{"compound": "HgZn2S2Se", "space_group": "R3m", "method": "MACE-MPA-0 (machine-learned potential)", "elastic stiffness coefficient c44 [GPa]": 16.88, "Poisson's ratio from the Hill-averaged bulk and shear moduli": 0.334, "longitudinal sound velocity vl (polycrystalline) [km s⁻¹]": 3.787, "transverse elastic wave velocity in the polycrystal [km s⁻¹]": 1.889, "θD^el [K]": 220.6}
{"compound": "Co2Pt2Ni3", "space_group": "I4/mmm", "method": "EAM (force field)", "elastic stiffness coefficient c44 [GPa]": 98.18, "Poisson's ratio from the Hill-averaged bulk and shear moduli": 0.363, "longitudinal sound velocity vl (polycrystalline) [km s⁻¹]": 4.326, "transverse elastic wave velocity in the polycrystal [km s⁻¹]": 2.005, "θD^el [K]": 293.1}
{"compound": "MgScGa", "space_group": "P-62m", "method": "MACE-MPA-0 (machine-learned potential)", "elastic stiffness coefficient c44 [GPa]": 65.37, "Poisson's ratio from the Hill-averaged bulk and shear moduli": 0.234, "longitudinal sound velocity vl (polycrystalline) [km s⁻¹]": 5.736, "transverse elastic wave velocity in the polycrystal [km s⁻¹]": 3.378, "θD^el [K]": 409.5}
{"compound": "CoPd4Ni4", "space_group": "I4/mmm", "method": "PET-OMat-S (machine-learned potential)", "elastic stiffness coefficient c44 [GPa]": 100.4, "max. Γ phonon freq. (computed cell) [cm^-1]": 241.2, "Poisson's ratio from the Hill-averaged bulk and shear moduli": 0.328, "longitudinal sound velocity vl (polycrystalline) [km s⁻¹]": 5.058, "transverse elastic wave velocity in the polycrystal [km s⁻¹]": 2.558, "θD^el [K]": 363.4}
{"compound": "MnMoP2", "space_group": "P63/mmc", "method": "DFT-r2SCAN", "remark": "doubtful", "elastic stiffness coefficient c44 [GPa]": 168.4, "Poisson's ratio from the Hill-averaged bulk and shear moduli": 0.203, "longitudinal sound velocity vl (polycrystalline) [km s⁻¹]": 6.834, "transverse elastic wave velocity in the polycrystal [km s⁻¹]": 4.173, "θD^el [K]": 571.8}
{"compound": "CdGaSbSe", "space_group": "R3m", "method": "PET-OMAD-S (machine-learned potential)", "elastic stiffness coefficient c44 [GPa]": 17.52, "Poisson's ratio from the Hill-averaged bulk and shear moduli": 0.311, "longitudinal sound velocity vl (polycrystalline) [km s⁻¹]": 3.684, "transverse elastic wave velocity in the polycrystal [km s⁻¹]": 1.928, "θD^el [K]": 210.7}
{"compound": "Pt2Pd3Cu", "space_group": "P4/mmm", "method": "PET-MAD-S 1.6 (machine-learned potential)", "elastic stiffness coefficient c44 [GPa]": 63.51, "Poisson's ratio from the Hill-averaged bulk and shear moduli": 0.370, "longitudinal sound velocity vl (polycrystalline) [km s⁻¹]": 4.171, "transverse elastic wave velocity in the polycrystal [km s⁻¹]": 1.896, "θD^el [K]": 260.9}
{"compound": "MgY2GeO6", "space_group": "R-3", "method": "SevenNet-0 (machine-learned potential)", "elastic stiffness coefficient c44 [GPa]": 52.40, "Poisson's ratio from the Hill-averaged bulk and shear moduli": 0.293, "longitudinal sound velocity vl (polycrystalline) [km s⁻¹]": 6.369, "transverse elastic wave velocity in the polycrystal [km s⁻¹]": 3.443, "θD^el [K]": 508.1}